DFT results

Si(0)–Si(III)–O migration path of F in thick Si(001)–SiO<sub>2</sub> interface structure H (entry 22, with a Si–Si bond length of 2.42 Å and a Si–O–Si bond angle of 142°) | r2SCAN (CP2K, on a learned potential's structure) | E<sub>f</sub> (relative to the atom in c-Si) -1.62 eV
substitutional antimony impurity at the amorphous-Ti<sub>0.50</sub>Si<sub>0.50</sub>-on-Si contact (sample 11, atomic plane 2, Si site 4, first shell of 3 Ti and 2 Si) | DFT-r2SCAN | extra volume due to the impurity atom 7.12 Å³ | residual ΔE after dopant removal 0.00011 eV | size of the volume change retained after the dopant is taken out 0.031 Å³
Σ = 11 (113) boundary in iridium with phosphorus segregated to the large-volume substitutional site | HSE06 (VASP, on a learned potential's structure, coarse mesh) | per-defect segregation energy -1.56 eV | GB energy -1.34 J/m²
Cu Σ5(210) GB + C_i (site 1) + C_i (site 2) | PET-MAD (a learned potential) | per-defect segregation energy -1.11 eV | GB energy -1.53 J/m² | excess volume V<sub>ex</sub> 1.18 angstrom
O/Tc(1 ML)/Pt(111) (ε = +4%) | RPA (VASP) | adsorption energy of oxygen at a coverage of 1/4 ML -3.94 eV | energy of adsorption of additional oxygen from 1/4 up to 1/2 monolayer coverage -3.41 eV
B substituting for Ge in plane 4 (site 3, 3 Ge and 1 Si neighbors) at the a-Ti<sub>0.50</sub>(Si,Ge)0.50/Si<sub>0.5</sub>Ge<sub>0.5</sub> interface, sample 3 | HSE06+SOC | E<sub>seg</sub> relative to the bulk -0.49 eV | change in n-type Schottky barrier height 0.707 eV
the insertion of CH(NH2) into H3Si-Cl | CCSD(T) at the basis limit | insertion barrier ΔE‡ -30.39 kJ mol⁻¹ | ΔE<sub>r</sub> -116.98 kJ mol⁻¹
O2 on Rh(111), bare | r2SCAN (our DFT code, free layers: 2, k points: 12, layers: 4) (remark: may be unconverged) | work function before O<sub>2</sub> adsorption 5.14 eV
O<sub>2</sub> on O/Os(0001) (3/8 ML O*, remote from the pair) | r2SCAN (VASP) | dissociation barrier of O<sub>2</sub> 0.00 eV | E<sub>ads</sub>(O<sub>2</sub>, dissociative) -3.82 eV | work function before O<sub>2</sub> adsorption 5.49 eV
a (11-24) grain boundary in Ru with its roomy atom taken out | r2SCAN (our DFT code, on a learned potential's structure) | specific resistance AR 0.621 fΩ m²
substitutional As on Si site 2 (2 Ge and 2 Si neighbors) in layer 2 of the a-Ti<sub>0.50</sub>(Si,Ge)0.50/Si<sub>0.5</sub>Ge<sub>0.5</sub> interface (sample 12) | HSE06+SOC | E<sub>seg</sub> relative to the bulk -0.82 eV | change in n-type Schottky barrier height -0.661 eV
As for Si in plane 3 (site 1, with 4 Si as neighbours) at a contact of amorphous Ti0.33Si0.67 on Si, sample 4 | DFT-r2SCAN | extra volume due to the impurity atom -0.174 Å³ | residual ΔE after dopant removal -0.00010 eV | size of the volume change retained after the dopant is taken out 0.15 Å³